At the LDA level, Mg1 O3 Ti1 (P4mm, tetragonal) (remark: doubtful) shows a hole conductivity effective mass (directional harmonic mean) of 1.383 m0.
At the r2SCAN level, Ag2InAsS4 (I-4) (remark: doubtful) shows a hole conductivity effective mass (directional harmonic mean) of 6.988 m0.
According to OFR2, palmierite-type K₂PbMo₂O₈ has a hole conductivity effective mass (directional harmonic mean) of 1.035 m0.
According to HSE06, Cd2 N3 Ta1 (C2/m, monoclinic) (+0.8% uniaxial strain parallel to [100]) (remark: doubtful) has a hole conductivity effective mass (directional harmonic mean) of 0.657 m0.